Relaxed structures from a DFT study of these cases:
- a Ga vacancy with added 3 H near the interface of amorphous Al2O3 on amorphous InGaZnO4
- a Ga vacancy near the interface of amorphous Al2O3 on amorphous InGaZnO4

They can include metastable forms and reference structures, such as a clean host or a free molecule. Learned potentials proposed many of the starting structures, and made any amorphous part.

A periodic cell (Al52Ga19H3In20O158Zn20, charge +6), relaxed in r2SCAN:
272
Lattice="11 0 0 0 11 0 0 0 25.6374" pbc="T T T"
O 7.572 9.502 0.244
Ga 8.333 3.724 0.313
O 0.326 9.944 0.25
In 2.623 3.947 0.542
Zn 6.957 0.297 0.594
O 5.681 7.191 0.611
Zn 3.611 0.457 0.678
In 9.445 9.09 0.941
Ga 5.752 5.312 1.057
O 9.059 5.259 1.123
In 0 6.152 1.14
In 3.621 7.527 1.107
O 1.446 7.728 1.15
O 5.928 3.234 1.214
O 3.902 5.351 1.498
O 9.079 2.604 1.638
Zn 10.952 2.942 1.652
O 0.55 1.033 1.782
O 3.35 2.124 1.79
O 3.307 9.877 1.776
Zn 1.441 9.624 1.86
O 1.016 4.458 2.16
O 5.78 0.256 2.288
O 8.885 10.601 2.363
Ga 5.451 2.087 2.519
O 9.616 7.558 2.451
O 6.427 5.653 2.83
Zn 8.444 5.837 2.904
Ga 10.415 0.364 3.026
O 4.349 7.799 3.141
Zn 8.564 2.864 3.445
Ga 2.74 2.013 3.522
O 0.371 9.757 3.512
Zn 4.848 4.809 3.742
O 0.983 6.735 3.66
In 4.153 9.933 3.683
In 7.38 10.898 3.76
O 6.915 1.998 3.859
Ga 1.364 4.913 3.939
Ga 10.654 7.997 3.899
O 4.479 2.767 4.019
Zn 2.792 7.198 4.109
O 9.27 4.434 4.306
In 6.071 7.424 4.289
O 9.95 1.458 4.418
O 1.538 3.037 4.395
O 2.869 0.475 4.557
O 3.16 5.289 4.612
O 5.958 9.63 4.675
O 7.994 6.997 4.898
Zn 1.451 10.09 5.134
O 2.87 8.791 5.215
Zn 10.73 3.208 5.312
O 6.185 4.451 5.338
Ga 5.798 2.649 5.431
O 8.365 10.205 5.561
O 10.557 8.178 5.697
O 0.731 4.93 5.841
In 8.194 5.114 5.951
O 5.24 6.992 6.14
In 9.702 0.598 6.393
In 2.62 4.082 6.396
O 6.827 1.593 6.477
Zn 2.946 1.051 6.638
In 8.661 8.245 6.576
Zn 0.173 6.538 6.681
O 0.608 10.694 6.745
O 4.333 2.8 6.825
In 6.487 10.572 6.786
O 9.733 2.705 6.932
In 3.487 7.686 6.924
Zn 5.524 5.292 7.046
O 4.353 10.681 7.071
O 1.668 2.425 7.227
O 9.332 6.291 7.393
O 1.5 7.594 7.648
O 3.611 5.511 7.732
O 7.033 8.821 7.728
O 7.211 4.606 7.82
Ga 0.736 9.251 7.893
O 8.491 0.442 8.119
In 7.852 2.525 8.196
In 0.111 2.861 8.601
O 10.006 8.986 8.575
Ga 4.523 2.433 8.66
O 4.11 8.351 8.807
Ga 3.972 10.296 8.835
Zn 8.665 5.372 9.053
O 3.42 1.056 9.222
O 1.974 9.79 9.21
O 6.157 2.048 9.254
In 6.133 8.17 9.473
O 9.246 3.522 9.567
Ga 3.449 5.4 9.556
O 0.01 1.148 9.767
O 1.408 3.954 9.877
In 9.425 10.867 9.869
O 4.028 3.688 9.96
Ga 9.577 7.908 10.011
Zn 1.734 0.485 10.103
O 7.84 7.181 10.087
Zn 2.559 8.151 10.146
O 5.472 10.139 10.076
O 5.12 6.327 10.197
O 10.066 6.256 10.569
Zn 6.337 0.873 10.706
O 2.346 6.356 10.676
O 8.177 0.977 11.044
Ga 2.619 3.051 10.984
O 9.838 9.287 11.239
In 0.633 5.268 11.406
O 5.428 6.058 11.576
O 2.273 1.45 11.731
In 9.189 2.641 11.651
O 2.958 9.271 11.732
Zn 8.303 6.214 11.847
Zn 4.651 10.054 11.873
H 3.142 5.18 12.047
O 10.956 3.476 12.296
O 2.892 4.318 12.43
O 8.192 4.426 12.361
O 4.824 7.036 12.385
O 5.681 8.224 12.414
O 5.526 0.634 12.519
O 10.242 0.916 12.911
Ga 0.989 1.377 13.05
Ga 9.768 9.057 13.057
O 8.396 7.732 13.159
Ga 1.969 9.34 13.179
O 0.52 8.284 13.389
O 0.456 5.625 13.513
H 6.312 10.586 13.516
Ga 6.029 1.888 13.743
O 5.837 3.704 13.834
O 7.849 2.137 13.88
Al 7.79 4.012 14.024
Zn 3.998 4.14 13.987
Ga 6.848 8.212 13.999
O 1.71 10.887 14.038
Al 0.078 3.995 14.085
O 1.204 2.632 14.314
O 6.491 10.046 14.338
Al 0.597 6.955 14.587
H 4.127 9.583 14.633
O 9.52 9.869 14.652
In 9.39 0.997 14.849
O 3.318 9.079 14.834
O 9.466 3.851 14.872
O 7.457 5.588 14.953
O 4.177 5.698 15.32
O 5.711 7.567 15.345
O 5.423 1.373 15.476
O 2.09 6.82 15.468
Al 3.791 7.438 15.581
O 3.23 3.456 15.743
O 10.269 7.209 15.678
Al 2.033 10.508 15.772
Al 5.886 5.665 15.857
O 0.776 4.341 15.993
Al 8.701 6.421 16.006
Al 6.347 10.938 15.951
Al 1.428 2.556 16.093
Al 2.45 5.096 16.098
O 8.158 8.174 16.238
Al 9.868 8.95 16.163
O 2.374 1.093 16.34
O 0.57 9.641 16.321
O 8.008 0.244 16.375
O 10.622 1.917 16.413
Al 4.688 2.711 16.478
Al 9.78 3.543 16.696
O 5.834 4.061 16.711
O 5.538 9.67 16.828
Al 6.574 8.16 17.028
O 8.926 5.124 17.182
O 8.11 2.788 17.281
O 6.65 6.342 17.412
O 3.938 7.651 17.371
O 2.789 10.105 17.506
Al 7.31 4.31 17.679
O 2.541 5.267 17.838
Al 7.985 1.162 17.894
Al 4.23 9.301 17.95
O 4.335 2.001 18.004
O 1.597 2.651 18.044
Al 1.025 9.592 18.062
Al 2.684 1.131 18.198
O 10.189 9.115 18.43
O 10.363 3.521 18.489
Al 2.746 6.873 18.482
O 6.498 0.512 18.604
O 1.405 7.975 18.577
Al 10.962 1.821 18.709
Al 1.197 4.338 18.69
O 0.991 0.232 18.779
O 9.428 0.838 18.818
O 6.819 8.48 18.753
O 0.156 5.766 18.856
Al 9.506 5.051 19.248
Al 7.255 6.753 19.218
O 8.993 6.843 19.33
Al 10.727 7.44 19.28
O 7.528 4.745 19.37
Al 5.169 1.504 19.529
O 4.599 9.32 19.674
Al 9.528 10.286 19.659
O 3.4 0.835 19.883
Al 6.431 9.942 19.854
O 3.504 6.738 20.037
O 0.552 1.921 20.444
O 1.919 4.276 20.373
O 5.99 6.372 20.392
O 6.054 2.796 20.472
O 8.052 10.193 20.522
Al 1.054 0.195 20.725
Al 6.192 4.609 20.848
Al 4.914 7.74 20.842
O 2.112 9.743 20.821
O 5.636 0.343 20.893
O 9.849 4.711 20.953
O 0.166 7.473 20.996
Al 3.801 10.427 21.003
O 10.531 10.341 21.053
Al 2.999 5.471 21.152
Al 1.35 3.014 21.514
O 6.279 8.783 21.472
O 4.429 4.56 21.676
Al 0.116 5.792 21.847
Al 1.708 8.186 21.79
Al 6.668 1.674 21.856
O 3.667 8.323 22.035
O 1.876 6.311 22.216
Al 7.657 9.64 22.167
O 8.334 2.36 22.264
O 7.25 4.86 22.326
Al 8.938 4.212 22.412
O 1.058 0.48 22.528
O 2.738 2.474 22.53
O 0.49 3.994 22.663
O 3.913 10.96 22.769
Al 10.672 10.257 22.873
O 7.046 0.125 23.026
Al 4.185 3.376 22.966
O 9.128 9.1 23.007
O 9.823 5.94 23.098
O 5.655 2.411 23.154
Al 2.517 0.871 23.325
O 0.835 8.884 23.28
O 5.089 6.491 23.538
Al 6.631 5.784 23.712
Al 4.194 7.952 23.66
Al 5.397 10.868 23.742
Al 9.327 7.468 23.756
Al 8.781 1.745 23.879
O 10.078 0.56 24.205
O 9.386 3.547 24.241
O 7.634 7.184 24.225
O 5.404 9.166 24.255
Al 0.169 3.964 24.361
O 4.106 3.511 24.739
O 2.897 8.096 24.813
O 2.212 0.561 24.992
Al 5.768 2.681 25.039
Al 1.109 8.417 25.01
O 6.727 4.624 25.107
O 5.228 0.843 25.236
O 7.551 1.977 25.172
O 1.083 5.185 25.222
O 10.343 7.668 25.208
Al 6.582 8.243 25.198
O 0.676 2.621 25.402
Al 0.513 0.779 25.521

A periodic cell (Al52Ga19H3In20O158Zn20, charge +6), relaxed in r2SCAN:
272
Lattice="11 0 0 0 11 0 0 0 25.6374" pbc="T T T"
O 7.566 9.484 0.242
Ga 8.342 3.697 0.29
O 0.318 9.929 0.256
In 2.625 3.928 0.542
Zn 6.944 0.276 0.585
O 5.678 7.186 0.628
Zn 3.599 0.429 0.66
In 9.438 9.073 0.935
Ga 5.762 5.303 1.042
O 9.078 5.23 1.097
In 0.007 6.132 1.116
In 3.616 7.512 1.116
O 5.916 3.212 1.207
O 1.442 7.71 1.155
O 3.917 5.32 1.531
O 9.083 2.58 1.623
Zn 10.953 2.929 1.644
O 0.547 1.018 1.785
O 3.335 2.096 1.779
O 3.301 9.861 1.776
Zn 1.436 9.607 1.86
O 1.02 4.445 2.157
O 5.77 0.225 2.288
O 9.619 7.533 2.44
O 8.879 10.576 2.37
Ga 5.431 2.057 2.499
O 6.444 5.648 2.81
Zn 8.448 5.827 2.858
Ga 10.408 0.347 3.021
O 4.338 7.782 3.144
Zn 8.543 2.851 3.414
Ga 2.723 1.989 3.512
O 0.363 9.737 3.508
Zn 4.812 4.791 3.666
O 0.99 6.72 3.681
In 4.158 9.919 3.677
O 6.904 1.981 3.835
In 7.378 10.885 3.767
Ga 1.361 4.895 3.938
Ga 10.649 7.973 3.892
O 4.461 2.745 3.995
Zn 2.799 7.18 4.149
O 9.268 4.413 4.275
In 6.077 7.412 4.257
O 9.937 1.433 4.418
O 1.524 3.013 4.392
O 2.866 0.457 4.56
O 3.154 5.262 4.612
O 5.96 9.617 4.681
O 8 7.006 4.882
Zn 1.448 10.05 5.123
O 2.889 8.784 5.229
Zn 10.699 3.196 5.276
O 6.169 4.436 5.274
Ga 5.785 2.633 5.396
O 8.369 10.18 5.574
O 10.567 8.166 5.691
O 0.719 4.897 5.849
In 8.172 5.118 5.891
O 5.244 6.998 6.109
In 9.725 0.564 6.393
O 6.805 1.57 6.444
In 2.619 4.063 6.391
Zn 2.943 1.01 6.615
In 8.677 8.226 6.585
Zn 0.185 6.527 6.668
O 0.638 10.678 6.743
O 4.33 2.773 6.798
In 6.5 10.543 6.804
O 9.724 2.68 6.92
Zn 5.483 5.273 6.958
In 3.528 7.71 6.954
O 4.362 10.646 7.108
O 1.711 2.41 7.267
O 9.323 6.261 7.361
O 1.526 7.574 7.634
O 7.157 4.588 7.739
O 3.632 5.499 7.725
O 7.061 8.787 7.769
Ga 0.771 9.234 7.898
O 8.446 0.435 8.086
In 7.834 2.53 8.136
Ga 4.503 2.399 8.629
In 0.097 2.896 8.557
O 10.048 8.964 8.569
O 4.182 8.307 8.86
Ga 4.02 10.254 8.881
Zn 8.451 5.44 8.975
O 6.155 2.086 9.225
O 2.016 9.741 9.218
O 3.473 1.012 9.297
O 9.223 3.686 9.512
In 6.234 8.139 9.55
O 0.023 1.126 9.606
Ga 3.579 5.406 9.557
In 9.387 10.96 9.844
O 3.985 3.646 9.933
O 1.333 3.902 9.92
Zn 1.718 0.455 10.053
O 8.033 7.076 10.085
Ga 9.678 7.988 10.079
O 5.556 10.121 10.092
O 5.276 6.242 10.18
Zn 2.603 8.101 10.177
Zn 6.317 0.913 10.688
O 2.432 6.283 10.682
O 8.168 1.172 10.958
Ga 2.598 2.99 10.968
O 10.468 6.824 11.225
O 9.696 9.454 11.222
In 0.659 5.183 11.438
In 9.019 2.889 11.558
O 5.484 6.023 11.606
O 2.152 1.412 11.707
O 3.019 9.22 11.734
Zn 4.698 10.038 11.895
H 3.104 5.119 12
Zn 8.568 6.456 12.092
O 10.833 3.416 12.332
O 4.874 7.04 12.317
O 5.783 8.204 12.338
O 2.871 4.263 12.418
O 8.219 4.646 12.409
O 5.519 0.682 12.482
H 0.295 7.736 12.451
O 10.176 0.562 12.936
Ga 0.902 1.225 13.047
Ga 9.705 9.629 13.074
O 8.457 8.042 13.206
O 0.544 8.239 13.289
Ga 2.203 9.258 13.299
O 0.454 5.576 13.548
H 6.271 10.634 13.493
Ga 6.057 1.929 13.707
O 7.891 2.201 13.776
O 5.876 3.751 13.786
Al 7.782 4.088 14.034
Zn 4.041 4.208 13.961
Ga 6.852 8.29 14.011
O 1.645 10.807 14.006
Al 0.029 3.952 14.126
O 1.021 2.49 14.32
O 6.571 10.132 14.3
Al 0.572 6.909 14.633
In 9.346 1.059 14.934
O 9.423 3.834 14.924
O 3.212 9.067 14.872
O 9.573 9.944 14.855
O 7.475 5.652 14.97
O 4.185 5.751 15.276
O 5.409 1.429 15.416
O 5.742 7.616 15.353
O 2.062 6.764 15.485
Al 3.749 7.513 15.555
O 3.22 3.453 15.669
O 10.268 7.201 15.714
Al 2.146 10.409 15.72
Al 5.88 5.736 15.852
Al 6.279 10.965 15.902
O 0.774 4.29 15.964
Al 1.399 2.497 16.082
Al 2.444 5.074 16.079
Al 8.686 6.467 16.075
O 2.363 1.042 16.297
O 8.196 8.205 16.329
Al 9.934 8.944 16.285
O 0.674 9.558 16.33
O 7.903 0.355 16.37
Al 4.678 2.74 16.446
O 10.582 1.914 16.492
Al 9.75 3.552 16.746
O 5.818 4.104 16.679
O 5.56 9.701 16.852
Al 6.593 8.201 17.043
O 8.923 5.141 17.218
O 8.08 2.827 17.341
O 6.659 6.362 17.422
O 3.934 7.661 17.363
O 2.84 10.149 17.576
Al 7.274 4.357 17.689
O 2.541 5.247 17.821
Al 7.936 1.188 17.922
O 4.344 2.001 17.966
O 1.602 2.628 18.015
Al 4.262 9.296 17.964
Al 1.088 9.591 18.057
Al 2.696 1.096 18.156
O 10.191 9.113 18.376
O 10.373 3.526 18.506
Al 2.751 6.86 18.462
O 1.42 7.975 18.607
O 6.483 0.519 18.663
Al 10.952 1.803 18.675
Al 1.199 4.318 18.683
O 0.975 0.218 18.776
O 9.402 0.83 18.806
O 6.796 8.489 18.782
O 0.166 5.764 18.855
Al 9.505 5.064 19.245
Al 7.256 6.773 19.244
O 9 6.861 19.335
Al 10.744 7.438 19.281
O 7.509 4.776 19.384
Al 5.152 1.525 19.525
Al 9.522 10.276 19.635
O 4.598 9.33 19.7
O 3.398 0.865 19.87
Al 6.422 9.964 19.876
O 3.512 6.724 20.018
O 0.541 1.914 20.423
O 1.928 4.257 20.362
O 5.994 6.394 20.425
O 6.041 2.813 20.47
O 8.055 10.184 20.526
Al 1.043 0.191 20.707
Al 4.903 7.755 20.842
O 2.125 9.755 20.831
O 5.617 0.364 20.922
Al 6.188 4.623 20.855
O 9.838 4.719 20.95
O 0.163 7.476 21.002
O 10.533 10.313 21.031
Al 3.8 10.47 20.99
Al 2.996 5.466 21.138
Al 1.346 2.998 21.498
O 6.263 8.804 21.5
O 4.426 4.569 21.686
Al 6.654 1.685 21.849
Al 0.109 5.787 21.842
Al 1.715 8.18 21.787
O 3.649 8.27 22.048
O 1.865 6.291 22.204
Al 7.661 9.639 22.172
O 8.326 2.351 22.251
O 7.252 4.851 22.332
Al 8.941 4.195 22.407
O 1.038 0.484 22.515
O 2.733 2.466 22.529
O 0.475 3.971 22.648
O 3.899 10.945 22.771
Al 10.671 10.242 22.856
O 7.058 0.127 23.038
Al 4.176 3.375 22.965
O 9.132 9.087 23.004
O 9.828 5.925 23.106
O 5.648 2.411 23.155
Al 2.501 0.859 23.316
O 0.841 8.881 23.279
O 5.092 6.472 23.596
Al 6.639 5.771 23.718
Al 4.188 7.93 23.67
Al 5.393 10.853 23.729
Al 9.328 7.456 23.753
Al 8.76 1.709 23.861
O 10.068 0.538 24.2
O 9.383 3.521 24.23
O 7.638 7.173 24.231
Al 0.169 3.94 24.348
O 5.394 9.155 24.258
O 4.103 3.504 24.741
O 2.893 8.082 24.825
O 2.196 0.539 24.982
Al 5.76 2.663 25.035
Al 1.108 8.411 25.008
O 6.737 4.611 25.112
O 5.22 0.826 25.228
O 7.543 1.96 25.167
O 1.094 5.156 25.21
O 10.347 7.656 25.203
Al 6.571 8.227 25.193
O 0.668 2.601 25.398
Al 0.5 0.762 25.515

A periodic cell (Al52Ga19H3In20O158Zn20, charge +5, net moment 1 μB), relaxed in r2SCAN:
272
Lattice="11 0 0 0 11 0 0 0 25.6374" pbc="T T T"
O 0.254 9.896 0.24
Ga 8.301 3.674 0.285
O 7.55 9.447 0.25
In 2.558 3.865 0.532
Zn 6.932 0.214 0.741
Zn 3.528 0.481 0.669
O 5.676 7.152 0.737
Ga 5.661 5.222 1.04
In 9.399 9.06 1.032
O 8.984 5.232 1.099
In 10.938 6.092 1.08
In 3.507 7.428 1.142
O 5.786 3.143 1.178
O 1.355 7.694 1.151
O 3.818 5.303 1.385
O 9.079 2.578 1.582
Zn 10.967 2.863 1.682
O 3.278 9.841 1.688
O 0.406 0.934 1.774
O 3.124 2.102 1.752
Zn 1.416 9.627 1.842
O 0.931 4.452 2.182
O 5.748 0.182 2.435
O 9.695 7.464 2.443
O 8.746 10.547 2.477
Ga 5.561 2.031 2.556
O 6.382 5.425 2.809
Zn 8.495 5.75 2.931
Ga 10.323 0.264 3.094
O 4.208 7.703 3.12
Zn 8.662 2.823 3.409
Ga 2.723 1.944 3.53
O 0.396 9.704 3.512
In 4.168 9.87 3.563
O 6.989 2.068 3.788
O 1.195 6.731 3.8
Zn 4.918 4.629 3.89
Ga 1.416 4.882 3.942
In 6.077 7.26 3.948
Ga 10.779 7.902 3.858
O 4.485 2.624 3.982
In 7.307 10.916 4.137
O 9.302 4.389 4.331
O 1.54 2.992 4.416
O 2.852 0.382 4.525
O 9.99 1.457 4.452
Zn 3.004 7.072 4.58
O 5.938 9.322 4.607
O 3.209 5.114 4.655
O 7.958 6.856 4.73
Zn 1.489 9.866 5.155
Zn 10.725 3.197 5.337
O 3.085 8.82 5.344
Ga 5.768 2.41 5.45
O 6.182 4.219 5.455
O 8.7 10.129 5.488
O 10.54 8.103 5.629
O 0.758 4.859 5.902
In 8.125 5.035 5.929
O 5.186 6.768 5.854
O 6.6 0.902 5.977
In 2.645 3.988 6.428
In 8.55 8.239 6.359
In 9.836 0.566 6.452
In 4.898 8.681 6.548
Zn 2.811 0.845 6.59
Zn 0.065 6.483 6.585
O 4.29 2.591 6.737
O 0.766 10.649 6.774
O 9.773 2.684 7.019
Zn 5.493 5.258 7.065
O 9.192 6.341 7.265
O 4.304 10.605 7.266
O 1.745 2.357 7.363
O 6.877 8.757 7.581
O 1.216 7.515 7.702
In 6.58 10.859 7.754
O 7.206 4.544 7.873
O 3.686 5.267 7.915
Ga 0.79 9.248 8.033
O 8.564 0.501 8.155
Zn 2.887 7.088 8.28
Ga 4.425 2.246 8.548
In 8.081 2.642 8.518
O 6.177 1.761 8.739
In 0.231 3.062 8.663
O 4.361 8.23 8.7
O 10.069 9.169 8.754
Zn 8.554 5.573 8.976
Ga 3.895 10.096 9.068
O 2.035 9.73 9.313
O 3.495 0.939 9.418
O 9.438 3.885 9.59
O 10.959 1.285 9.708
Ga 3.831 5.099 9.809
O 5.743 10.223 9.796
Zn 1.645 0.526 9.904
O 1.696 3.955 9.922
In 6.198 8.099 9.924
O 4.327 3.358 10.045
In 9.428 10.993 10.033
O 5.449 6.017 10.136
O 8.095 7.151 10.085
Ga 9.795 8.002 10.143
O 2.581 6.461 10.296
Zn 6.189 1.067 10.611
O 8.086 1.524 10.602
H 6.03 5.481 10.695
H 2.972 7.23 10.729
O 10.482 6.573 11.007
Ga 2.817 2.892 11.097
O 9.686 9.433 11.373
In 1.037 5.29 11.527
O 2.127 1.329 11.69
In 9.189 2.837 11.738
H 3.054 10.868 11.838
O 3.321 9.915 11.944
Zn 8.747 6.28 11.992
O 6.008 8.439 12.059
O 2.981 4.337 12.223
O 5.264 1.134 12.254
O 10.944 3.665 12.306
O 8.097 4.567 12.337
Zn 5.255 10.193 12.478
O 4.424 6.664 12.65
O 10.101 1.065 12.805
O 3.332 7.154 12.882
Ga 0.891 1.353 13.051
Ga 9.875 9.047 13.156
O 8.532 7.717 13.328
Ga 2.188 9.382 13.293
O 0.669 8.322 13.355
O 0.745 5.633 13.638
Ga 5.994 2.014 13.654
Ga 6.818 8.333 13.75
O 7.827 2.253 13.779
Zn 3.94 4.292 13.84
O 5.816 3.843 13.873
Al 7.735 4.116 14.015
O 1.508 10.896 14.03
Al 0.099 4.06 14.099
O 6.451 10.128 14.116
O 1.129 2.632 14.294
Al 0.707 7.042 14.616
O 9.598 9.951 14.696
In 9.309 1.053 14.811
O 9.462 3.94 14.838
O 3.179 9.165 14.897
O 7.47 5.626 14.993
O 5.379 1.437 15.349
O 4.137 5.794 15.297
O 5.758 7.632 15.257
O 10.311 7.253 15.627
Al 3.765 7.588 15.55
O 3.197 3.5 15.68
O 2.069 6.874 15.669
Al 2.085 10.462 15.708
Al 6.266 10.919 15.675
Al 5.854 5.747 15.798
Al 8.734 6.489 15.961
Al 1.417 2.545 16.059
O 0.747 4.323 16.068
Al 2.455 5.128 16.089
Al 9.917 8.981 16.177
O 7.877 0.341 16.26
O 2.356 1.074 16.292
O 10.576 1.937 16.402
Al 4.679 2.763 16.379
O 8.254 8.21 16.356
O 0.609 9.637 16.356
Al 9.799 3.605 16.665
O 5.796 4.13 16.681
O 5.578 9.75 16.797
Al 6.602 8.23 16.954
O 8.953 5.2 17.188
O 8.099 2.857 17.254
O 6.628 6.397 17.396
O 3.975 7.721 17.362
Al 7.291 4.395 17.608
O 2.818 10.174 17.593
Al 7.928 1.198 17.8
O 2.53 5.269 17.849
O 4.349 2.016 17.913
Al 4.289 9.364 17.922
O 1.58 2.62 18.024
Al 2.7 1.122 18.127
Al 1.065 9.608 18.062
Al 2.762 6.91 18.398
O 10.188 9.108 18.433
O 10.358 3.542 18.48
Al 10.93 1.811 18.648
Al 1.174 4.322 18.636
O 1.396 7.979 18.608
O 6.514 0.558 18.659
O 9.38 0.827 18.74
O 6.789 8.526 18.733
O 0.952 0.221 18.802
O 0.145 5.762 18.969
Al 9.458 5.043 19.248
Al 7.223 6.798 19.174
Al 10.7 7.456 19.206
O 7.494 4.78 19.332
O 8.979 6.862 19.392
Al 5.166 1.566 19.459
Al 9.498 10.299 19.62
O 4.589 9.373 19.682
O 3.4 0.925 19.842
Al 6.428 9.993 19.827
O 3.502 6.754 19.97
O 1.906 4.224 20.327
O 0.473 1.907 20.432
O 5.978 6.412 20.392
O 5.997 2.842 20.464
O 8.04 10.204 20.535
Al 1.011 0.191 20.703
Al 6.156 4.645 20.812
Al 4.878 7.78 20.804
O 5.599 0.39 20.892
O 2.163 9.795 20.859
O 9.756 4.637 20.968
Al 2.971 5.459 21.02
O 0.15 7.496 21.011
O 10.527 10.251 21.02
Al 3.834 10.567 20.953
Al 1.338 2.975 21.472
O 6.221 8.817 21.486
O 4.363 4.588 21.674
Al 6.584 1.678 21.832
Al 1.769 8.279 21.832
Al 0.004 5.66 21.862
O 1.727 6.338 22.006
O 3.626 8.164 22.081
O 8.252 2.306 22.242
Al 7.623 9.627 22.163
O 7.173 4.834 22.326
Al 8.816 4.114 22.404
O 0.999 0.471 22.509
O 2.716 2.419 22.486
O 0.519 3.992 22.644
O 3.897 10.92 22.773
Al 4.137 3.361 22.947
Al 10.627 10.23 22.861
O 9.095 9.047 22.973
O 7.021 0.102 23.054
O 5.606 2.391 23.15
O 9.761 5.926 23.089
Al 2.474 0.826 23.311
O 0.815 8.877 23.278
O 5.018 6.383 23.7
Al 4.158 7.864 23.715
Al 6.582 5.723 23.75
Al 9.252 7.438 23.776
Al 5.371 10.789 23.778
Al 8.652 1.623 23.857
O 10.002 0.496 24.168
O 9.327 3.488 24.178
O 7.569 7.137 24.241
Al 0.111 3.876 24.334
O 5.361 9.087 24.288
O 4.029 3.422 24.715
O 2.818 8.007 24.813
O 2.133 0.5 24.967
Al 5.695 2.591 25.039
Al 1.04 8.386 25.028
O 6.689 4.552 25.121
O 7.494 1.917 25.191
O 1.019 5.106 25.187
O 10.278 7.644 25.202
O 5.199 0.761 25.269
Al 6.534 8.176 25.26
O 0.6 2.548 25.383
Al 0.431 0.72 25.52
